[PBE] ordered Hf0.5Zr0.5O2 (001) (P21/c, no. 14), 5.3-Å-thick slab: CBM depth below vacuum = 3.18 eV
[PBE] Cs4PBr (R-3m), (11-20) surface, 15.6 Å film: average nearest-neighbor distance ⟨dNN⟩ = 3.488 Å, z_max − z_min of the slab's atomic positions = 13.02 Å, shortest interatomic contact = 3.268 Å
[PBE] CoNiSi2 (110) (Pmm2, no. 25), 6.6-Å-thick slab (remark: doubtful): largest local magnetic moment (spin contribution) = 0.313 μB
[GLLB-SC] ordered Sn0.125Si0.875 (C2/m, no. 12): computed bandgap energy = 0.55 eV
[PBEsol] SnSe2, sheet: CBM depth below vacuum = 5.24 eV
[rev-vdW-DF2] ordered PtGe0.5Si0.5 (Pm, no. 6), neutral Ge_Si (site 4 of 4), 32-atom supercell, referenced to the pure elements (remark: doubtful: it includes the strain energy of another functional's geometry): E_f = 0.54 eV
[PBE0] Sc2InAlN4 (R-3m), (11-20) surface, 7.9 Å film: computed min. direct gap = 2.317 eV
[MACE-MPA-0 (machine-learned potential)] AlInO3 (C2/m, no. 12): Voigt–Reuss–Hill shear modulus = 64.92 GPa, VRH Young's modulus = 168.9 GPa, frequency of the highest optical mode at Γ in the computed cell = 751.9 cm⁻¹, ν_VRH = 0.301, polycrystalline longitudinal sound velocity = 6.639 km/s, aggregate shear-wave velocity VS = 3.542 km/s
[TASK] boron nitride (Fmm2, no. 42), neutral V_B, 24 atoms per supercell: net spin magnetisation per cell = 3 μB, largest local magnetic moment (spin contribution) = 0.368 μB
[LDA] ordered Si0.5Ge0.5O2 (P21, no. 4): computed bandgap energy = 4.39 eV
[HSE06@PBE] 3C-silicon carbide (110) (F-43m, no. 216), film thickness: 20.1 Å, termination: H: computed min. direct gap = 2.535 eV; vs experimental value: bulk SiC (3C, F-43m): smallest direct gap 6.0 eV (298 K)
[HSE06] MoSi6W2 (C222, no. 21): computed bandgap energy = 0.36 eV
[PBE] sodium iron trifluoride (110) (Cmcm, no. 63), 6.0-Å-thick slab (remark: doubtful: differences from other cells or methods may come from unequal k-meshes, smearings or other settings): largest local magnetic moment (spin contribution) = 3.280 μB
[PBEsol] beta-Sn3N4 (P63/m), (0001) surface, 3.4 Å film: computed min. direct gap = 1.324 eV; vs experimental value: bulk Sn3N4 (γ, spinel, Fd-3m): band gap 1.6 eV (direct, approximate)
[MACE-MPA-0+D3(BJ) (machine-learned potential)] ordered Hf0.5Ti0.5O2 (001) (P21/c, no. 14), 5.2-Å-thick slab: surface energy per unit area = 1.25 J/m2
[PBEsol] NaLiCrO4 (Cmcm): hole effective mass mh* harmonically averaged over directions = 2.869 mₑ